DFT results

SiSn (F4̄3m) (+2% uniaxial strain along [111]) was studied in PET-OMat-S (machine-learned potential) (remark: without LO-TO splitting), where its highest-frequency Γ mode without LO–TO splitting equals 333 cm-1.